Calculated properties

Crystal & Symmetry & Functional & Remark & Energy of mixing from TaS2 and TaTe2 in the R3m structure [meV/atom] \\
\hline
Ta4Te5S3 & Pm & PET-OMAD-S (machine-learned potential) & doubtful: it includes the strain energy of another functional's geometry & 6.636 \\
Ta4Te7S & Pm & r2SCAN+D3(BJ) & doubtful: it includes the strain energy of another functional's geometry & -4.270 \\